We ran r2SCAN meta-GGA on the 11 O atoms (those within 4 Å of the defect) at interstitial H (charge -1; as H on metal; nearest metals Ga at 1.7 Å, In at 1.8 Å, Zn at 3.0 Å, In at 3.0 Å and Zn at 3.1 Å) in In-Ga-Zn oxide (amorphous, 2:1:2 metal atomic ratio) (remark: not checked against measurements; a learned potential made the glass; usually not the lowest form at this charge; includes a lasting rearrangement of the glass; without the cell's charged background, about 0.2 eV higher per unit of positive charge) and found that its mean initial-state chemical shift in O 1s binding energy with respect to the same sites in the defect-free host is -0.05 eV.
We ran r2SCAN meta-GGA on the 12 O atoms (those within 4 Å of the defect) at interstitial H (charge -1; as H on metal; nearest metals Zn at 1.6 Å, In at 2.0 Å, Zn at 2.4 Å, Zn at 2.7 Å and Zn at 3.1 Å) in amorphous In-Zn mixed oxide with a molar In-to-Zn ratio of 1:1 (remark: not checked against measurements; a learned potential made the glass; usually not the lowest form at this charge; includes a lasting rearrangement of the glass; without the cell's charged background, about 0.2 eV higher per unit of positive charge) and found that its mean initial-state chemical shift in O 1s binding energy with respect to the same sites in the defect-free host is -0.16 eV.
When the 15 non-hydroxyl O atoms (those within 4 Å of the defect) at interstitial H (charge +1; as a hydroxyl; nearest metals Ga at 2.4 Å, Ga at 2.5 Å, Ga at 2.5 Å, Zn at 3.0 Å and Ga at 3.1 Å) in amorphous Ga-Zn mixed oxide with a molar Ga-to-Zn ratio of 5:1 is calculated with r2SCAN meta-GGA (remark: not checked against measurements; a learned potential made the glass; without the cell's charged background, about 0.2 eV higher per unit of positive charge), the mean initial-state chemical shift in O 1s binding energy with respect to the same sites in the defect-free host is 0.19 eV.
We ran r2SCAN meta-GGA on the 15 O atoms (those within 4 Å of the defect) at an O vacancy with one H 2.4 Å away (charge -1; as H on metal; the missing O was bonded to 1 Ga and 3 Zn; the metals nearest to the vacant site are Zn at 1.6 Å, Ga at 1.8 Å, Zn at 2.0 Å, Zn at 2.5 Å and Zn at 3.5 Å) in amorphous Ga-Zn mixed oxide with a molar Ga-to-Zn ratio of 1:2 (remark: not checked against measurements; a learned potential made the glass; metals trap two of the electrons, and in HSE06 such forms are almost never as stable as charge +1; without the cell's charged background, about 0.2 eV higher per unit of positive charge) and found that its mean initial-state chemical shift in O 1s binding energy with respect to the same sites in the defect-free host is -0.13 eV.